DFT results

* Na3Pd (Fm-3m): r2SCAN meta-GGA magnetic moment 0.00 μB/atom
* Cr3BO6 (Pnma): r2SCAN meta-GGA (remark: the magnetic order is undecided) magnetic moment 0.00 μB/atom
* Zr8Hf7FeO32 (I-42m): r2SCAN meta-GGA (remark: the magnetic order is undecided) magnetic moment 0.08 μB/atom
* SnTi7Zn16O32 (C2/m): r²SCANh magnetic moment 0.00 μB/atom
* Ti16Zn14TlLiO48 (R3): HSEsol magnetic moment 0.00 μB/atom
* Ir2MoTi3 (Cmmm): r2SCAN meta-GGA magnetic moment 0.00 μB/atom
* Hf2La2O7 pyrochlore: HSE06 hybrid DFT magnetic moment 0.00 μB/atom
* Rh3CrFe4Zn4O16 (C2/m): HSE06 hybrid DFT magnetic moment 0.11 μB/atom